First-principles data

formula  symmetry  system  method  remark  result
rutile SnO2  P42/mnm  vacancy of Sn, net spin 1 μB at charge -1 and 2 μB at charge -2, in a metastable form at charge -1  HISS  may be a broken-symmetry spin state; one charge is never the lowest (negative U); from an extrapolated curve; such barriers missed their lab check, and real ones can be far lower  classical capture barrier from the configuration-coordinate curves (hole capture at charge -2) 0.22 eV
gaseous PtCp2  -  name: bis(cyclopentadienyl)platinum  ωB97M-V//ωB97X-D3(BJ)  -  C 2p share of the orbital emptied by vertical ionization 50 %; Pt 5d share of the orbital emptied by vertical ionization 38 %; Pt 6s share of the orbital emptied by vertical ionization 10 %; root-mean-square radius of the orbital emptied by vertical ionization 2.2 Å